compound & symmetry & case & theory & remark & result & lab value \\
\hline
CaPd5 & P6/mmm & +0.75% shear strain between [11-20] and [0001] & PET-OMat-S (machine-learned potential) & - & energy relative to the unstrained cell 0.143 meV/atom; shear stress 0.336 GPa & - \\
HfSSe & P2/m & +1.5% biaxial strain in the (100) plane & PET-OMat-S+D3(BJ) (machine-learned potential) & - & energy relative to the unstrained cell 4.830 meV/atom; mean in-plane stress, positive in tension 2.166 GPa & - \\
Ti2Ga2SnGe & P4mm & -1.2% biaxial strain in the (001) plane & MACE-MPA-0 (machine-learned potential) & - & volume 17.7 Å³/atom & - \\
TaSnS4 & - & nanosheet & PET-MAD-S 1.6 (machine-learned potential) & - & formation energy -0.83 eV/atom & - \\
Al2Zr2O7 & C2/m & at 4 GPa & r²SCAN & - & mean electron effective mass 1.29 m_e & - \\
MgZn3O4 & I-42m, #121 & +2.4% (001) biaxial strain, out-of-plane dimension fixed & PET-OMAD-S (machine-learned potential) & - & energy relative to the unstrained cell 11.55 meV/atom; mean in-plane stress, positive in tension 6.218 GPa & - \\
HfTiSi2 & P21/m & - & PBEsol+D3(BJ) & - & formation energy -0.95 eV/atom & - \\
WMo & Imma, #74 & uniaxial strain ∥ [010]: -2.4% & GGA-PBEsol & - & longest distance from W to its first shell of neighbours 2.744 Å; mean transverse strain 0.777 % & - \\
matlockite-type SrFCl & P4/nmm & +3% uniaxial strain along [100] & r²SCAN & doubtful & hole mass (harmonic mean over directions) 1.552 m_e & - \\
AlOCl & - & nanosheet, in the VOCl lattice & HSE06 & - & ionization energy 9.16 eV & - \\
AuCu6 & R-3m & -1% uniaxial strain along [0001] & GGA-PBEsol & - & volume 12.3 Å³/atom & - \\
cristobalite-type AlPO4 & I-4, #82 & - & GGA-PBE & - & elastic constant C33 62.60 GPa; elastic constant C44 17.66 GPa; longitudinal speed of sound in a polycrystal 4.907 km/s; transverse speed of sound in a polycrystal 3.292 km/s; elastic Debye temperature 423.8 K & AlPO4 (α-quartz type, P3121): longitudinal speed of sound = 5.29 km/s (298 K, Hill average from single-crystal constants, ultrasonic pulse), transverse speed of sound = 3.55 km/s (298 K, Hill average from single-crystal constants, ultrasonic pulse), Debye temperature = 492.5 K (298 K, from elastic constants, ultrasonic pulse) \\